Computed values

Vac<sub>O</sub>-Mg<sub>Hf</sub> in ordered Hf<sub>0.5</sub>Zr<sub>0.5</sub>O<sub>2</sub> [Pc, #7] (polar orthorhombic phase, Hf and Zr in alternate (001) planes, charge +1, spin 1/2, on the O site with 2 Hf and 1 Zr at a mean 2.11 Å, about C1 symmetry, nucleus: O with 1 Mg at 2.06 Å, 2 Zr at 2.10 to 2.23 Å and 1 Hf at 2.21 Å, 2.84 Å from the atom with the most spin) was studied in HSE06 (remark: this charge is never the stable one), where its ¹⁷O isotropic hyperfine coupling constant equals -4.23 MHz, its axial component of the ¹⁷O hyperfine tensor, (A∥ − A<sub>iso</sub>)/2 equals -3.79 MHz, its oxygen-17 quadrupole coupling constant (QCC) equals 1.12 MHz, its asymmetry parameter of the electric-field-gradient (EFG) tensor equals 0.89, its site spin magnetisation (Voronoi-cell integration) equals 0.020 electrons and its l = 0 projected spin population in the atom's PAW sphere equals 0.001 electrons.
Within HSE06, a Si atom (bonded to 3 O at 1.54 to 1.56 Å; 2.2 Å from the defect's centre; 3.6 Å into the amorphous SiO2 from the interface) at an O vacancy (charge +2; 3.1 Å into the amorphous SiO2 from the interface) in a stack of amorphous ZrO2 on amorphous SiO2 (remark: one small model of the interface) is found to have a q<sub>IAO</sub>(Si) in the ground state of 1.94 e.
H at the Σ5 (210)[001] symmetric tilt grain boundary in fcc Al (interstitial, 2.8 solute atoms per nm²) was studied in r2SCAN + Landauer transport (remark: this method missed its lab check on pure metals' clean boundaries; may not be converged), where its increase in resistance-area product over the clean boundary equals 0.048 fΩ m², its specific resistance equals 0.485 fΩ m², its average probability of electron reflection equals 40.7 % and its G/A (Landauer) equals 0.8382 ×10¹⁵ S/m².
gaseous RhCl2(NH2) (name: amidodichlororhodium) was studied in binary-encounter-Bethe (BEB) theory on Hartree-Fock orbitals with an ωB97M-V threshold (remark: not checked against measurements; a ground state's spin is unsure), where its total electron-impact ionization cross section at 10 eV equals 0.0709 Å².
Ni2AuSn4 [R-3m] was studied in r2SCAN+SOC + Boltzmann transport (remark: the same calculation in r2SCAN missed its lab check), where its electron-phonon resistivity at 295 K along [100] equals 8.21 uOhm cm, its ρ<sub>c</sub>(295 K), phonon-limited equals 20.5 uOhm cm and its average electrical resistivity over crystal directions at 295 K, phonon scattering only equals 10.3 uOhm cm.
Within DD-RSH-CAM, an Au<sub>Sc</sub> center in ordered Sc<sub>0.125</sub>Al<sub>0.875</sub>N [Cm, #8] (atomically ordered alloy) (remark: a charge may not be stable; the carriers may be the host's own; a further charge may be stable) is found to have a maximum stable charge state of 2 e.
Within r²SCAN, a Ga atom (bonded to 4 O and 1 H; to 4 O without the defect; 1.86 Å from the defect) at interstitial H (charge -1; as H on metal; nearest metals In at 1.9 Å, Ga at 1.9 Å, Zn at 2.6 Å, Ga at 2.8 Å and Zn at 3.1 Å) in amorphous 1:4:1 indium-gallium-zinc oxide (remark: such values missed their lab check; a learned potential made the glass; usually not the lowest form at this charge; includes a lasting rearrangement of the glass; the sign means little, as η is near 1) is found to have a gallium-71 quadrupolar coupling C_Q of -12.6 MHz and an EFG tensor asymmetry of 0.90.
Within a mean-field microkinetic model on rev-vdW-DF2 (worse than guessing on published processes), Mo(C<sub>6</sub>H<sub>6</sub>)<sub>2</sub> + NH<sub>3</sub> + H<sub>2</sub> thermal ALD of Mo on an Mo(110) substrate, reactants dosed in the order listed (doses: 10 Pa for 2 s then 100 Pa for 10 s then 100 Pa for 10 s, with 5 s purges) (remark: this model missed its lab check; the model has no sink for the precursor's carbon, so any that stays limits growth; by-products leave only because the model's crowding weakens their binding; self-limited growth, with solid MoN favoured) is found to have a net growth per cycle (GPC) of Mo at 100 °C of 5.0 atoms/nm².